Computed values

Within r2SCAN+rVV10, AuSn4As3 in R3m is found to have a colour CIELAB (L*) of 69, a colour CIELAB (a*) of 1, a colour CIELAB (b*) of -1 and a colour CIELAB (C*) of 2.

Sr2Pd4InGe3 in P-4m2 was studied in r2SCAN meta-GGA, where its plasma frequency equals 4.61 eV, its rms Fermi velocity equals 5.77 ×10⁵ m/s, its resistivity times mean free path equals 13.8 ×10⁻¹⁶ Ω m², its lowest plasma frequency equals 3.39 eV, its highest plasma frequency equals 5.10 eV and its resistivity times mean free path along best axis equals 11.0 ×10⁻¹⁶ Ω m².

Sc4Mo2Sn3C3 in C2/c was studied in r2SCAN meta-GGA, where its states at Fermi level with spin-orbit coupling equals 0.23 per eV per atom.

ZnAlPS in R3m was studied in GW (G0W0@r2SCAN), where its computed least direct gap equals 3.47 eV, its quasiparticle weight at valence top equals 0.78, its quasiparticle weight at conduction bottom equals 0.81, its computed band gap with spin-orbit coupling equals 3.39 eV and its computed least direct gap with spin-orbit coupling equals 3.45 eV.

Within r2SCAN+rVV10, SrPdBi in Pnma is found to have a permittivity at 633 nm (ε1) of 6.2 and a permittivity at 633 nm (ε2) of 6.4.

RbKZn2BiAs in P3m1 was studied in r2SCAN+rVV10, where its electrons per atom (filled shells, Rb 4p) equals 6.0, its band centre from the Fermi level (filled shells, Rb 4p) equals -12.36 eV, its electrons per atom (filled shells, K 3p) equals 6.0, its band centre from the Fermi level (filled shells, K 3p) equals -14.94 eV, its electrons per atom (filled shells, Zn 3d) equals 10 and its band centre from the Fermi level (filled shells, Zn 3d) equals -7.68 eV.

Within r2SCAN meta-GGA, Sr2Pt2Al in C2/c is found to have a resistivity times mean free path along worst axis of 68.5 ×10⁻¹⁶ Ω m².

Within r2SCAN+rVV10, Cs3Ge2Cl7 in I4/mmm is found to have a hole mass (in the ab plane) of 0.13 m_e.